Simulation summary

Hf (P6_3/mmc), migration of the palladium interstitial | optB86b-vdW on r2SCAN geometries (remark: the same calculation in r2SCAN missed its lab check) | energy of the highest saddle above the substitutional guest 2.42 eV